Compound & System & Functional & Remark & Result \\
\hline
OH-terminated amorphous SiO2 (4.1 OH nm⁻²) & reaction O-H* + Ru(EtCp)(dmpd) → O-Ru(EtCp)* + Hdmpd (Ru(EtCp)(dmpd) = (2,4-dimethylpentadienyl)(ethylcyclopentadienyl)ruthenium) at a full inhibitor layer of (dimethylamino)trimethylsilane (bound by SiMe3(NMe2) + H* → SiC3H9* + C2H7N; 2.8 per nm²), less one molecule per cell,, slab cell with a surface area of 1.45 nm² & r2SCAN+rVV10 & one patch of a glass that a learned potential made; the slab has a lower form & Bader charge of the reacting O atom at the transition state -1.43 e; Bader charge of the reacting H atom at the transition state 0.49 e; Bader charge of the reacting Ru atom at the transition state 0.81 e; Bader charge of the reacting C atom at the transition state -0.17 e \\
amorphous HfO2 with a surface OH concentration of 6.7 per nm² & reaction O-H* + O-Hf(NEtMe)3* → (O)2Hf(NEtMe)2* + HNEtMe (later ligand exchange; following O-H* + Hf(NEtMe)4 → O-Hf(NEtMe)3* + HNEtMe; the grafted Hf is bonded to two O and one OH of the surface), lateral cell area of 1.19 nm² & r2SCAN+rVV10 & one patch of a glass that a learned potential made & Bader charge of the reacting O atom at the transition state -1.28 e; Bader charge of the reacting H atom at the transition state 0.57 e; Bader charge of the reacting Hf atom at the transition state 2.60 e; Bader charge of the reacting N atom at the transition state -1.23 e \\
OH-terminated amorphous Al2O3 (7.2 OH nm⁻²) & reaction O-H* + PCl3 → O-PCl2* + HCl, slab cell with a surface area of 1.11 nm² & r2SCAN+rVV10 & one patch of a glass that a learned potential made; other bonds change too; the slab has a lower form & Bader charge of the reacting O atom at the transition state -1.37 e; Bader charge of the reacting H atom at the transition state 0.62 e; Bader charge of the reacting P atom at the transition state 1.43 e; Bader charge of the reacting Cl atom at the transition state -0.53 e \\
OH-terminated amorphous TiO2 (4.1 OH nm⁻²) & reaction O-H* + SiMe2(NMe2)2 → O-SiMe2(NMe2)* + HNMe2 (SiMe2(NMe2)2 = bis(dimethylamino)dimethylsilane), slab cell with a surface area of 1.46 nm² & r2SCAN+rVV10 & one patch of a glass that a learned potential made; the saddle may be that of another motion & Bader charge of the reacting O atom at the transition state -0.98 e; Bader charge of the reacting H atom at the transition state 0.45 e; Bader charge of the reacting Si atom at the transition state 3.04 e; Bader charge of the reacting N atom at the transition state -1.28 e \\